At the r²SCAN+rVV10 level, a neutral S vacancy defect (Vac<sub>S</sub>) in BaS<sub>6</sub> (barium sulfide) in #61 (site 8c at 0.17 0.2 0.96, S-rich) shows a formation energy before relaxation of 0.57 eV and a Δμ<sub>tot</sub> of 0.0 μ_B.
According to DFT-r2SCAN, a neutral P vacancy defect (Vac<sub>P</sub>) in MoNiP<sub>8</sub> (molybdenum nickel phosphide) in #163 (site 12i at 0.05 0.32 0.65, P-rich) has a formation energy before relaxation of 2.11 eV and a Δμ<sub>tot</sub> of 0.0 μ_B.
According to DFT-r2SCAN, a neutral Ag monovacancy in wurtzite-stannite Ag2ZnGeS4 (Ag-rich) has a formation energy before relaxation of 1.05 eV.
At the DFT-r2SCAN level, a neutral F vacancy defect (Vac<sub>F</sub>) in AgS<sub>2</sub>O<sub>6</sub>F<sub>2</sub> (silver(II) fluorosulfate) in #14 (site 4e at 0.11 0.08 0.44, F-rich) shows a formation energy before relaxation of 3.91 eV and a Δμ<sub>tot</sub> of -1 μ_B.
At the DFT-r2SCAN level, a neutral As vacancy defect (Va<sub>As</sub>) in β-V<sub>4</sub>As<sub>3</sub> (site 4i at 0.36 0 0.02, As-rich) shows a formation energy before relaxation of 3.47 eV and a Δμ<sub>tot</sub> of 0.7 μ_B.
At the DFT-r2SCAN level, a neutral O vacancy in LaZnSbO in P4/nmm (O-rich) shows a formation energy before relaxation of 6.54 eV and a Δμ<sub>tot</sub> of 0.1 μ_B.
According to DFT-r2SCAN, a neutral Ir vacancy defect (Vac<sub>Ir</sub>) in B2 IrGa (Ir-rich) has a formation energy before relaxation of 0.37 eV and a Δμ<sub>tot</sub> of 0.0 μ_B.
According to DFT-r2SCAN, a neutral In vacancy in Sc2Ni2In in P4/mbm (In-rich) (remark: ends as Ni on In's site beside a vacancy of Ni) has a formation energy before relaxation of 2.70 eV and a Δμ<sub>tot</sub> of 0.0 μ_B.